Computed values

- Ti3AlC (Pm-3m), Bi substituting for Al, 1 in 8: HSE06 hybrid DFT density of states N(E) averaged over approximately EF ± 0.4 eV 0.496 states/eV per atom
- monoclinic Ta2Ti3NbW8Cr2 (Pm): r2SCAN meta-GGA density of states N(E) averaged over approximately EF ± 0.4 eV 0.934 states/eV per atom, E_mix (ref. TaNb2W4Cr and TaTi2W4Cr, both R-3m) -1.086 meV atom⁻¹